According to LDA, Mg/Ti co-substituted wurtzite GaN with cation-site fractions of 16.7% Mg and 16.7% Ti ((0001)-oriented film at 0% biaxial strain, single Ga₃₂Mg₈Ti₈N₄₈ special quasirandom structure) (remark: not checked against measurements) has a longitudinal acoustic velocity along c (open circuit) of 7.58 km s⁻¹.
At the optB88-vdW//rev-vdW-DF2 level, *CH₃CH₂CH₂ → *CH₃CH₂CH + *H over Ru(10-11) (remark: not checked against measurements) shows a surface reaction energy ΔE, each adsorbate in its own cell of -0.44 eV.
According to HSE, a Si dangling bond (backed by three O) with added H near the interface of SiO2 on Si(001) (3.1 Å into the amorphous SiO2 from interface 1) (remark: one site in one model; a lower structure may be missing; this method missed its lab check) has an energy gain on capture of a free H atom (positive if bound) without change of the charge state 0 of 4.29 eV, a binding energy referenced to a single H atom in vacuum (p-type limit with E_F at the Si VBM, positive for exothermic binding) of 4.03 eV, an E_b vs. free H atom (E_F at Si midgap, positive if bound) of 4.29 eV and an energy required to remove H as a free atom with E_F at the bottom of the Si conduction band of 4.29 eV.
According to optB88-vdW on rev-vdW-DF2 geometries, an ordered monolayer of the alcohol C4H10O (R-OH → RO* + ½ H2, R = butyl) on bare Co(0001) (remark: this kind of calculation missed its lab check) has a grafting density σ with minimum energy per molecule (σ = 3.81, 4.76 or 5.44) of 3.81 molecules/nm².
At the RPBE on rescaled rev-vdW-DF2 geometries level, Sn-doped stepped Ir(211) (one dopant atom on the Ir site 2.2 Å below the surface) (remark: the same calculation in rev-vdW-DF2 missed its lab check on pure metals) shows an E_sub (Sn replacing Ir, solid α-Sn and solid Ir references) of 0.48 eV and an impurity segregation energy, E(this site) − E(same site type 4.6 Å deep) of -0.41 eV.
At the r2SCAN+rVV10 level, C2/m β-Ga₂O₃ as a free-standing (010) film of 9 cation layers (clean slab, indexed to a 12.2 × 3.0 × 5.8 Å bulk cell) (remark: not checked against measurements) shows a surface stress component parallel to the 5.81 Å lattice vector (positive = tensile) of -1.44 N/m, a surface stress σ_s perpendicular to the 5.81 Å cell vector (negative if compressive) of 0.54 N/m and a surface shear stress magnitude along the 5.81 Å cell vector of 0.61 N/m.
At the harmonic transition-state theory on r2SCAN+rVV10//rev-vdW-DF2 level, the reaction of adsorbed WCl₅ with adsorbed Si to form adsorbed WCl₄ and adsorbed SiCl on the Si-terminated (112) surface of WSi₂ in the tetragonal structure (remark: the same calculation in rev-vdW-DF2 missed its lab check on barriers; a lower path, on which other bonds change too, may exist; a reactant or product has no intact minimum) shows a log10 of the forward rate constant in s⁻¹ at 200 °C, per site at unit coverages of 1.7, a log10 of the forward rate constant in s⁻¹ at 300 °C, per site at unit coverages of 3.6 and a log10 of the forward rate constant in s⁻¹ at 400 °C, per site at unit coverages of 5.0.
At the HSE level, an O vacancy with added 2 H near the interface of amorphous HfO2 on amorphous InGaZnO4 (6.3 Å into the amorphous InGaZnO4 from interface 1) (remark: one site in one model; a nearby site is lower; a lower state of another sort isn't counted; a lower structure may be missing; the passivant doesn't stay bonded at the defect; includes a wider rearrangement of the stack; not checked against measurements) shows a total binding energy with respect to 2 isolated H atoms (positive = stable), with the charge state held at +2 of 5.71 eV, an energy required to remove 2 H as free atoms, with E_F at the VBM of amorphous InGaZnO₄ of 10.67 eV and an E_b relative to 2 free H atoms (positive if bound), E_F at midgap of a-InGaZnO₄ of 8.05 eV.
According to r2SCAN on r2SCAN+rVV10 geometries, a Mo atom (in ClMoO2; bonded to 2 O and Cl, and to 2 O of the surface) of the adsorbed product of the step MoO2Cl2 → MoO2Cl* + Cl* on clean h-La₂O₃(0001) surface (surface coverage 0.83 nm⁻²) (remark: the product may have lower forms; a little less sure, as it converged slowly) has a Bader charge of Mo with the core hole (hole charge included) of 2.30 e and a number of electrons gained by the adsorbate on core-hole formation from Bader analysis, which overestimates the charge transfer of 0.56.
At the RPBE//rev-vdW-DF2 level, CH₃C(CH₂)NCCH on the Co/Si-terminated (100) surface of CoSi (remark: the same calculation in rev-vdW-DF2 missed its lab check) shows an energy of formation from CH₄(g), NH₃(g) and H₂(g) of 7.36 eV.
According to r²SCAN, diffusion of interstitial chlorine in Pt (Fm-3m) (Cl in 6-fold Pt coordination at the rate-determining saddle point for three-dimensional diffusion) (remark: run without spin, though r2SCAN would give the crystal moments) has a lower vibrational energy ħω of Cl perpendicular to the migration path (host atoms fixed) of 46 meV and a ħω of Cl (stiffer of two modes perpendicular to the path, fixed host) of 46 meV.
According to r2SCAN with semicore states, an O atom (bonded to 2 In and 1 Zn at 1.90 to 2.11 Å) in amorphous mixed oxide of indium, gallium and zinc in the atomic proportions 1:3:6 (quenched sample no. 3, free of defects) (remark: such values missed their lab check; a learned potential made the glass) has a nuclear quadrupole coupling constant C_Q of ¹⁷O of 5.97 MHz.